Calculated properties

We ran HSE on Mg6Ge2Si (#71) and found that its computed smallest valence-to-conduction band separation at the same k-point is 0.77 eV.
We ran HSE on Ca3Al2O6 (#166) and found that its computed smallest valence-to-conduction band separation at the same k-point is 4.78 eV.
We ran HSE on WAs2Te2O10 (#15) and found that its computed smallest valence-to-conduction band separation at the same k-point is 3.65 eV.
We ran HSE on Cu2CdSiSe4 (#31) and found that its computed smallest valence-to-conduction band separation at the same k-point is 1.58 eV, its computed SOC-corrected band gap is 1.54 eV, its mass density is 5.32 g/cm³ and its energy relative to competing phases is -23 meV per atom.